Q: What does HSE06 give for neutral Sc(In) in ScIrCoIn intermetallic in F-43m, No. 216 (32-atom cell) (remark: doubtful)?
A: The density of electronic states g(E) within roughly 0.4 eV on either side of the Fermi level is 0.208 states/eV per atom.

Task: estimate the rMS-RPBEl result for Fe5Pt3Ni2 in P4/mmm.
Answer: density of electronic states g(E) within roughly 0.4 eV on either side of the Fermi level 0.676 states/eV per atom, spin polarization P close to the Fermi level -46.36 % and maximum spin magnetic moment on a single atom 2.979 Bohr magnetons

Task: estimate the LDA result for a neutral Al vacancy (next to 3 Ag and 9 Al) in Ag3Al5 in P2/m (32-atom cell).
Answer: density of electronic states g(E) within roughly 0.4 eV on either side of the Fermi level 0.331 states/eV per atom

Q: What does r2SCAN+SOC give for neutral Al(i) in BaAuAl6 intermetallic in P4/mmm, No. 123 (32-atom cell)?
A: The density of electronic states g(E) within roughly 0.4 eV on either side of the Fermi level is 0.253 states/eV per atom.